LaScAu (P4/nmm, No. 129) by r²SCAN => heat of formation -0.69 eV/atom
NaLi$_2$TaO$_4$ (I$\bar{4}$2m, No. 121) by r²SCAN => Ta–O nearest-neighbor distance 1.86 Å, Li–O nearest-neighbor distance 1.99 Å, Na–O nearest-neighbor distance 2.35 Å